Computed values

V3B2 (100) (P4/mbm, no. 127), 11.4 Å film
functional: GGA-PBEsol
DOS within ~0.2 eV of E_F: 0.633 states/eV per atom